Formula	Symmetry	Method	Cell volume per atom [Å³/atom]
Ge1 S2 Se2 Sn1	Cm, monoclinic	SevenNet-0+D3(BJ) (machine-learned potential)	22.7